Calculated properties

crystal; space group; case; theory; result; measured
CdZn4S4Se; I-4m2; -; HSE; "theoretical direct band gap 2.707 eV; hole effective mass m_h* harmonically averaged over directions 0.406 m₀"; -
GeSiC2; P-6m2; +1% uniaxial strain along [11-20], other dimensions held; PBEsol+D3(BJ); theoretical direct band gap 1.639 eV; -
BaNaN; I4mm; -; HSE; "theoretical direct band gap 1.298 eV; hole effective mass m_h* harmonically averaged over directions 0.669 m₀"; -
B3 aluminum phosphide; -; -3% biaxial strain in the (111) plane; GGA-PBEsol; theoretical direct band gap 3.061 eV; unstrained AlP (F-43m): smallest direct gap = 3.6 eV (298 K, at zone centre)
AlBN2; Pmn21; at 4 GPa; HSE; theoretical direct band gap 6.089 eV; -
CuAu-ordered GaAlN2; -; at 5 GPa; PBE0; theoretical direct band gap 5.095 eV; -
magnesium aluminate; Imma; on the lattice of MgGa2O4; HSE; theoretical direct band gap 5.817 eV; -
barium orthogermanate; Ama2; on the lattice of Sr2GeO4; GGA-PBEsol; theoretical direct band gap 3.900 eV; -